Crystal	Space group	Functional	Bulk modulus in HSE06 [GPa]	Shear modulus in HSE06 [GPa]	Young's modulus in HSE06 [GPa]
Bi$_{3}$Al$_{5}$O$_{12}$	Ia$\bar{3}$d, no. 230	DFT-HSE06	172	86	221